- orthorhombic Na5LiTePo2 (space group #44): r2SCAN ω_max(Γ) of the simulation cell 233.1 1/cm, ΔH_mix relative to Na6TePo2 (Immm) and Li6TePo2 (Immm) 17.14 meV per atom
- tetragonal PbCu2O2 (lead copper oxide) (space group #141): PBEsol ω_max(Γ) of the simulation cell 604.3 1/cm
- rhombohedral intermetallic Cs2K2ZnBi2 (space group #166): PBEsol ω_max(Γ) of the simulation cell 247.3 1/cm
- scheelite LuNbO4 (space group I41/a): SevenNet-l3i5 (machine-learned potential) ω_max(Γ) of the simulation cell 759.0 1/cm
- orthorhombic SnPb3Se2Te2 (space group #42): PET-OMat-S (machine-learned potential) ω_max(Γ) of the simulation cell 118.3 1/cm, ΔH_mix relative to Pb2SeTe (Pmm2) and Sn2SeTe (Pmm2) 0.837 meV per atom
- GeO (space group P4/nmm): r²SCAN+rVV10 ω_max(Γ) of the simulation cell 575.2 1/cm
- tetragonal BaSrWMoO8 (space group #82): HSE06 ω_max(Γ) of the simulation cell 962.3 1/cm, ΔH_mix relative to Ba2WMoO8 (I-4) and Sr2WMoO8 (I-4) 9.711 meV per atom
- monoclinic CdTe (cadmium telluride) (space group #8): PBEsol ω_max(Γ) of the simulation cell 151.6 1/cm